DFT results

compound, space group, case, functional, result
monoclinic Pt4Ag, C2/m, -, r2SCAN, V/N 15.6 Å^3/atom
orthorhombic CaO2, Pna21, "(010) slab, 5.4 Å slab", PBEsol, calculated band gap 1.83 eV
tetragonal Ca3Pd2Ag, P4/mmm, "(110) slab, 10.0 Å slab", r2SCAN, electronic density of states near the Fermi level (within about 0.2 eV) 0.295 states/eV per atom
rhombohedral PtNi2Sn4, R-3m, "Sn_i^{×} defect, 28-atom host supercell", PBEsol, electronic density of states near the Fermi level (within about 0.4 eV) 0.365 states/eV per atom